DFT results

PET-OMat-S (machine-learned potential) gives L12 PtPd$_3$ in No. 221 a wavenumber of the lowest-lying optical phonon at the Brillouin zone centre (negative if imaginary) of 127.4 cm⁻¹. GGA-PBEsol predicts that Ga2AlN3 in P3m1 (-1.5% uniaxial strain along [0001]) has a wavenumber of the lowest-lying optical phonon at the Brillouin zone centre (negative if imaginary) of 121.9 cm⁻¹, an orientation-averaged phonon thermal conductivity at room temperature of 134.0 W/(m K), a phonon thermal conductivity κ$_{ph}$ in the plane normal to c at room temperature of 151.0 W/(m K), a lattice contribution to the c-axis thermal conductivity at room temperature of 99.87 W/(m K) and an isotopically pure lattice thermal conductivity κ$_{pure}$ at room temperature, averaged over x, y and z of 148.9 W/(m K). r²SCAN gives Cd$_2$Sn$_2$P$_3$Sb in No. 5 a wavenumber of the lowest-lying optical phonon at the Brillouin zone centre (negative if imaginary) of 50.73 cm⁻¹. GGA-PBEsol gives Zr$_2$PdN in No. 160 a wavenumber of the lowest-lying optical phonon at the Brillouin zone centre (negative if imaginary) of 86.57 cm⁻¹, a basal-plane resistivity due to electron-phonon scattering at room temperature of 34.51 micro-ohm cm, a phonon contribution to the c-axis resistivity at room temperature of 175.6 micro-ohm cm, an electron-phonon coupling strength λ of 0.433 and an electron mean free path (EMFP) at room temperature of 3.686 nm. optB86b-vdW predicts that L12 Fe$_3$Ga in No. 221 has a wavenumber of the lowest-lying optical phonon at the Brillouin zone centre (negative if imaginary) of 187.9 cm⁻¹. SevenNet-l3i5 (machine-learned potential) gives BaAgSbSe$_3$ in No. 11 a wavenumber of the lowest-lying optical phonon at the Brillouin zone centre (negative if imaginary) of 14.10 cm⁻¹. r²SCAN predicts that InAl$_4$P$_3$As$_2$ in No. 44 (-2.4% biaxial strain in the (001) plane) has a wavenumber of the lowest-lying optical phonon at the Brillouin zone centre (negative if imaginary) of 65.15 cm⁻¹. PET-MAD-S 1.6 (machine-learned potential) gives TaRh2Al in P4/mmm (on the lattice of WRh2Al) a wavenumber of the lowest-lying optical phonon at the Brillouin zone centre (negative if imaginary) of 115.5 cm⁻¹.